First-principles data

La2CF in R-3m by r2SCAN meta-GGA => enthalpy of formation -1.7 eV per atom
AuPb₂ in #225 by r2SCAN meta-GGA => enthalpy of formation -0.1 eV per atom; vs measured: AuPb2 (I4/mcm): formation enthalpy -1.5 kcal/mol, or -0.0217 eV/atom (298 K)
RbBiS₂ in #14 by r2SCAN+rVV10 => enthalpy of formation -0.9 eV per atom
NbMoS₃ in #11 by r2SCAN meta-GGA => enthalpy of formation -1.1 eV per atom
TaBe2B2 in I4/mmm by r2SCAN meta-GGA => enthalpy of formation -0.4 eV per atom
Li2TiCl6 in P-31m by r2SCAN meta-GGA => enthalpy of formation -1.9 eV per atom
B33 TiNi in Cmcm by r2SCAN meta-GGA => enthalpy of formation -0.4 eV per atom; vs measured: TiNi (B2, Pm-3m): formation enthalpy -68 kJ/mol
ThMgNi₂Bi₂ in #115 by r2SCAN+rVV10 => enthalpy of formation -0.4 eV per atom
IO₂F in #19 by r2SCAN+D4 => enthalpy of formation -0.7 eV per atom
BaBeB₂O₅ in #5 by r2SCAN+rVV10 => enthalpy of formation -2.9 eV per atom
Bi₂MoO₆ in #41 by r2SCAN+rVV10 => enthalpy of formation -1.8 eV per atom
CaAs₃ in #2 by r2SCAN meta-GGA => enthalpy of formation -0.7 eV per atom